Computed values

According to the mean of r2SCAN and BEEF-vdW, atomic oxygen on a +0.8% strained Ir(111) surface has a O adsorption energy at 1/4 ML of -1.64 eV, a O adsorption energy from 1/4 to 1/2 ML of -1.35 eV, a O adsorption energy from 1/2 to 1 ML of -0.465 eV, a change in work function at 1/4 ML of 0.19 eV, a upright O vibration at 1/4 ML of 472 cm⁻¹ and an energy of swapping the top two layers under oxygen of 0.00 eV/atom.

According to BEEF-vdW (VASP), oxygen on Zr(0001) at +2% strain has a O adsorption energy at 1/4 ML of -5.75 eV, a O adsorption energy from 1/4 to 1/2 ML of -5.62 eV, a O adsorption energy from 1/2 to 1 ML of -5.22 eV and a change in work function at 1/4 ML of -0.08 eV.

According to PET-MAD (a learned potential), oxygen on a monolayer of Nb on Ir(111) at +3% strain has a O adsorption energy at 1/4 ML of -5.98 eV, a O adsorption energy from 1/4 to 1/2 ML of -5.62 eV, a O adsorption energy from 1/2 to 1 ML of -4.97 eV and a upright O vibration at 1/4 ML of 521 cm⁻¹.

At the PET-MAD (a learned potential) level, O adsorbed on an Ag/Au/Ag(111) sandwich structure strained by +2% shows a O adsorption energy at 1/4 ML of -1.51 eV, a O adsorption energy from 1/4 to 1/2 ML of -0.345 eV, a O adsorption energy from 1/2 to 1 ML of 0.949 eV and a upright O vibration at 1/4 ML of 351 cm⁻¹.

At the the mean of r2SCAN and BEEF-vdW level, atomic oxygen on a -1% strained Ta(110) surface shows a O adsorption energy at 1/4 ML of -4.98 eV, a O adsorption energy from 1/4 to 1/2 ML of -4.80 eV, a O adsorption energy from 1/2 to 1 ML of -3.97 eV, a upright O vibration at 1/4 ML of 480 cm⁻¹ and an energy of swapping the top two layers under oxygen of 0.00 eV/atom.

According to r2SCAN (our DFT code), O adsorbed on a Pt/Cu/Pt(111) sandwich structure strained by -0.5% has a O adsorption energy at 1/4 ML of -1.14 eV and a O adsorption energy from 1/4 to 1/2 ML of -0.354 eV.

According to the mean of r2SCAN and BEEF-vdW, oxygen on a monolayer of Re on Re on V(110) at +5.5% strain has a O adsorption energy at 1/4 ML of -3.72 eV, a O adsorption energy from 1/4 to 1/2 ML of -3.43 eV and an energy of swapping the top two layers under oxygen of 0.00 eV/atom.

According to r2SCAN (our DFT code), O adsorbed on a Ni/Cu/Ni(111) sandwich structure strained by +2% has a O adsorption energy at 1/4 ML of -3.06 eV, a O adsorption energy from 1/4 to 1/2 ML of -1.84 eV, a O adsorption energy from 1/2 to 1 ML of -0.449 eV and a upright O vibration at 1/4 ML of 510 cm⁻¹.

At the the mean of r2SCAN and BEEF-vdW level, atomic oxygen on a +7% strained Co(0001) surface shows a O adsorption energy at 1/4 ML of -2.91 eV, a O adsorption energy from 1/4 to 1/2 ML of -2.18 eV, a O adsorption energy from 1/2 to 1 ML of -1.35 eV, a change in work function at 1/4 ML of 0.60 eV, a upright O vibration at 1/4 ML of 430 cm⁻¹ and an energy of swapping the top two layers under oxygen of 0.00 eV/atom.

At the BEEF-vdW (VASP, free layers: 2, layers: 4) level, atomic oxygen on a +0.8% strained Mo(110) surface shows a O adsorption energy at 1/4 ML of -4.09 eV, a O adsorption energy from 1/4 to 1/2 ML of -3.80 eV, a O adsorption energy from 1/2 to 1 ML of -3.27 eV and a upright O vibration at 1/4 ML of 463 cm⁻¹.

According to r2SCAN (VASP, free layers: 2, k points: 12, layers: 4, spin orbit: False), oxygen on a monolayer of Ir on Re(0001) at -4.5% strain has a O adsorption energy at 1/4 ML of -1.32 eV, a O adsorption energy from 1/4 to 1/2 ML of -0.722 eV, a change in work function at 1/4 ML of 0.53 eV and a upright O vibration at 1/4 ML of 518 cm⁻¹.

According to PET-MAD (a learned potential), oxygen on a monolayer of V on Mo on V(110) at +2% strain has a O adsorption energy at 1/4 ML of -6.26 eV, a O adsorption energy from 1/4 to 1/2 ML of -5.88 eV, a O adsorption energy from 1/2 to 1 ML of -4.93 eV and a upright O vibration at 1/4 ML of 514 cm⁻¹.